{"compound": "tetragonal HfGeO4", "space_group": "I41/a, No. 88", "system": "neutral point defect Ge_Hf, calculated in a cell of 24 atoms", "method": "r²SCAN+rVV10", "calculated width of the largest electronic gap close to E_F [eV]": 2.247, "calculated energy gap between occupied and unoccupied states [eV]": 2.247}
{"compound": "Ga5PAs4", "space_group": "R3m", "system": "Fe substituting for Ga (site 3 of 5), 1 in 15", "method": "r²SCANh", "remark": "doubtful: the moment doesn't fit the electron count, so bands are partly filled on this k-mesh", "calculated width of the largest electronic gap close to E_F [eV]": 0.222, "calculated energy gap between occupied and unoccupied states [eV]": 0.000, "total magnetization of the cell [Bohr magnetons]": 4, "largest local magnetic moment (spin contribution) [Bohr magnetons]": 3.342, "measured": "undoped GaP0.2As0.8 (alloy, F-43m): band gap = 1.65 eV (300 K, direct, electroreflectance)"}